[r2SCAN] wurtzite AlN (P63mc), interstitial Cl (remark: this charge state isn't settled): distance from the Cl atom to its nearest neighbour, N (charge +2) = 1.63 Å